Calculations on Li₂CdI₄ (space group Cmmm) with DFT (PBEsol) yield a mean electronic relative permittivity of 4.828 and a long-wavelength refractive index (mean over directions) of 2.197.